Q: What does DD-PBE0 on HSE06 geometries give for interstitial Mo in alpha-Al2O3 in R-3c (charge +2, spin 1, about S6 symmetry, nucleus: O with 4 Al at 1.81 to 1.98 Å, 4.47 Å from the atom with the most spin, mean of 6 alike)?
A: The ¹⁷O Fermi contact term is -0.24 MHz, the anisotropic ¹⁷O hyperfine coupling constant b (A∥ = a + 2b) is -0.16 MHz, the quadrupolar coupling constant χ of oxygen-17 is 2.23 MHz and the Voronoi spin population of the atom is 0.001 electrons.

Task: estimate the r2SCAN+rVV10 with HSE06 band edges result for the Cl_{Sb} defect in ordered AlSb₀.₇₅As₀.₂₅ in #215 (chemically ordered alloy) (remark: spin-orbit coupling matters here, and is left out).
Answer: transition level ε(+2/0) measured from the VBM 0.69 eV and transition level ε(+2/0) measured down from the CBM 0.73 eV

Q: What does HSE06 give for the Ga_{As} defect in zinc-blende gallium arsenide (most stable configuration of each charge state) (remark: the spin is unsure)?
A: The lowest principal value of the force dipole tensor at defect charge q = 0 (positive when it dilates the crystal) is -1.1 eV, the middle principal value of the elastic dipole tensor P_ij at q = 0 (positive = expands the crystal) is 6.7 eV and the maximum eigenvalue of the elastic dipole tensor P_ij for q = 0 (positive = expansive) is 6.7 eV.

Q: What does r2SCAN ΔSCF on r2SCAN+rVV10 geometries give for an N atom (bonded to H and 2 C, and to Hf of the surface) of intact adsorbed HNEtMe on amorphous HfO₂ with 6.7 OH groups/nm² (adsorbed at an areal density of 0.84/nm²) (remark: not checked against measurements; one small patch, and a learned potential made the glass)?
A: The core-level N 1s binding-energy shift (relative to N bonded to H and 2 C in gaseous HNEtMe) is -0.14 eV, the initial-state part of the N 1s shift (relative to N bonded to H and 2 C in gaseous HNEtMe) is 1.39 eV and the final-state (screening) part of the N 1s shift (relative to N bonded to H and 2 C in gaseous HNEtMe) is -1.53 eV.

Q: What does HSE06 give for Ti on Mg's site in MgO in Fm-3m (charge 0, spin 1, about C2h symmetry, nucleus: O with 6 Mg at 2.10 to 2.11 Å, 4.7 Å from the atom with the most spin, mean of 12 alike)?
A: The smallest-magnitude principal value of the ¹⁷O hyperfine tensor is -0.18 MHz, the oxygen-17 hyperfine interaction tensor eigenvalue with the middle absolute value is -0.19 MHz, the oxygen-17 hyperfine interaction tensor eigenvalue farthest from zero is -0.55 MHz and the core contribution to the ¹⁷O Fermi contact term is 0.01 MHz.

Task: estimate the HISS result for amorphous indium tungsten oxide (In:W = 14:1 in atomic ratio) with interstitial hydrogen (model 6 (156 atoms/cell), Fermi level at E_C, reservoir ½H₂) (remark: a learned potential made the glass; not checked against measurements).
Answer: formation energy of the energetically most favourable site, charge +1 -1.30 eV, ΔE_f(q = -1) at the lowest-energy site, with q = -1 limited to the hydride 0.53 eV and minimum formation energy across sites in the -1 charge state (O–H configuration with two electrons trapped nearby) 0.13 eV

Q: What does ωB97M-V/SMD//B3LYP-D4 with no outer waters and a literature proton hydration energy give for the aqueous-phase deprotonation step [B(C₂O₄)(OH)(H₂O)] → [B(C₂O₄)(OH)₂]⁻ + H⁺ (ligand, in any protonation state: oxalate) (remark: this method missed its lab check; the method's mean absolute error on like measurements is 4.1 log units)?
A: The pK_a at 25 °C is -7.6 and the standard molar Gibbs energy of reaction at 25 °C is -43.3 kJ mol⁻¹.

Task: estimate the DD-RSH-CAM result for Bi on Zn's site in ZnTe in F-43m.
Answer: closest bismuth–zinc distance, charge state -3 2.67 Å and Bi dopant offset from the lattice site at q = -3 1.80 Å